| Compound | Case | Method | Remark | Result |
|---|---|---|---|---|
| surface reaction HCOOH* → HCOO* + H* over Ru(0001) at a Me-amd coverage of 3.1 per nm² | 1.59 nm² cell, Me-amd: N,N'-dimethylacetamidinate | harmonic transition-state theory on r2SCAN+rVV10//rev-vdW-DF2 | the same calculation in rev-vdW-DF2 missed its lab check on clean surfaces' barriers | log10 kf(200 °C) in s⁻¹ 13.0; log10 kf(300 °C) in s⁻¹ 13.1; log10 kf(400 °C) in s⁻¹ 13.1; log10 of the reverse rate coefficient in s⁻¹ per surface site at 300 °C, for unit coverages of the reacting species 1.0 |
| CH₃OH* dissociation to CH₃* + OH* on Ir(111) with 1.9 acac/nm² preadsorbed | 1.61 nm² cell, acac: acetylacetonate | harmonic transition-state theory on r2SCAN+rVV10//rev-vdW-DF2 | the same calculation in rev-vdW-DF2 missed its lab check on clean surfaces' barriers; the barrier may be too high, as the path starts above the reactants' lowest state; only an estimate, as no saddle converged | log10 kf(200 °C) in s⁻¹ -9.0; log10 kf(300 °C) in s⁻¹ -5.1; log10 kf(400 °C) in s⁻¹ -2.3; log10 of the reverse rate coefficient in s⁻¹ per surface site at 300 °C, for unit coverages of the reacting species -7.8; log10 of the reactive sticking probability at 300 °C, assuming no blocking by the layer -13.9 |